First-principles data

[r2SCAN ΔSCF on r2SCAN+rVV10 geometries] hydroxylated wurtzite ZnO(0001), with 5.6 bridging OH per nm², surface Zn atom (bonded to 4 O; 1.1 Å below the adsorbate-free surface's top heavy atom) beside the adsorbed product of the step OH* + tBuOH → OtBu* + H2O, coverage 0.92 per nm² (remark: the slab has an unscreened polarization field; the slab's own field lowers the top's lines by roughly 0.2 eV against the substrate's; its calibration, in a metal, may not carry over; the product may have lower forms): Zn 2p3/2 binding energy (referenced to the vacuum level of the adsorbate-free surface, calibrated to one measured line) = 1024.55 eV